{"formula": "rhombohedral Mg2InIrO6", "sg": "No. 146", "case": "193Ir Mössbauer parameters", "xc": "r²SCAN", "isomeric shift of iridium referred to Ir metal [mm/s]": -0.17, "nuclear quadrupole splitting of Ir [mm/s]": 4.06, "V_zz(Ir) [×10²¹ V/m²]": 26.2, "EFG asymmetry parameter η at the Ir site": 0.14}
{"formula": "orthorhombic CsIrTeO6", "sg": "No. 74", "case": "193Ir Mössbauer parameters", "xc": "r²SCAN", "isomeric shift of iridium referred to Ir metal [mm/s]": -0.20, "nuclear quadrupole splitting of Ir [mm/s]": -4.95, "V_zz(Ir) [×10²¹ V/m²]": -31.4, "EFG asymmetry parameter η at the Ir site": 0.36}